Computed values

crystal; symmetry; functional; result
Li2Cd3PbBi4; P4/mmm; r2SCAN meta-GGA; "solar-weighted absorptance of a planar surface 12 %; negative of the ratio of the real to the imaginary part of the permittivity at 633 nm 2.20; power reflection coefficient at 633 nm 87 %; visible light transmission (VLT) at 10 nm film thickness 23 %; difference in reflectivity between polarization directions at a wavelength of 633 nm 4 points; ωp,mid/ωp,max (principal values) 1"
CaGaAl; Pnma; r2SCAN meta-GGA; "solar-weighted absorptance of a planar surface 43 %; negative of the ratio of the real to the imaginary part of the permittivity at 350 nm 0.74; power reflection coefficient at 350 nm 66 %; visible light transmission (VLT) at 10 nm film thickness 14 %; difference in reflectivity between polarization directions at a wavelength of 350 nm 4 points; ωp,mid/ωp,max (principal values) 0.94"
BaCo2P2; I4/mmm; r2SCAN+rVV10; "solar-weighted absorptance of a planar surface 51 %; negative of the ratio of the real to the imaginary part of the permittivity at 633 nm 0.00; power reflection coefficient at 633 nm 41 %; visible light transmission (VLT) at 10 nm film thickness 42 %; difference in reflectivity between polarization directions at a wavelength of 633 nm 6 points; ωp,mid/ωp,max (principal values) 1"
ScTiRh5P2; P4/mmm; r2SCAN meta-GGA; "solar-weighted absorptance of a planar surface 40 %; negative of the ratio of the real to the imaginary part of the permittivity at 450 nm 0.25; power reflection coefficient at 450 nm 61 %; difference in reflectivity between polarization directions at a wavelength of 450 nm 1 points"